First-principles data

| Crystal | Space group | Case | Functional | Result |
|---|---|---|---|---|
| tetragonal LiCr$_2$InF$_8$ | I422 | ISPIN = 1 | PBE0 | computed smallest direct gap 2.215 eV |
| trigonal PbSiP$_2$ | P3m1 | at 4 gigapascals | r2SCAN+rVV10 | V/N 23.6 Å³ per atom |